Calculated properties

At the HSE06@PBE level, a two-dimensional structure of ordered MoSe0.5S1.5 (+0.8% uniaxial strain along the shortest lattice vector) shows an electron affinity of 3.63 eV.

According to WC, a two-dimensional structure of Sn2CO2 (biaxially strained in plane by +1.5%) has an electron affinity of 6.24 eV.

According to DFT-PBEsol, a two-dimensional structure of ordered Cd0.5Zn0.5Cl2 has an electron affinity of 3.62 eV.

At the DFT-PBEsol level, a sheet of BiSbSTe2 (+4.5% biaxial strain in its plane) (remark: doubtful) shows an electron affinity of 5.10 eV.

At the DFT-r2SCAN level, a sheet of GeSSe (remark: doubtful) shows an electron affinity of 5.84 eV.

According to DFT-HSE06, a two-dimensional structure of ZrSnS2Se2 (biaxially strained in plane by -3%) (remark: doubtful) has an electron affinity of 5.96 eV.

At the DFT-r2SCAN level, a sheet of CrGaS2Cl2 (remark: doubtful) shows an electron affinity of 5.80 eV.

At the BLYP level, a two-dimensional structure of PtSSe shows an electron affinity of 4.19 eV.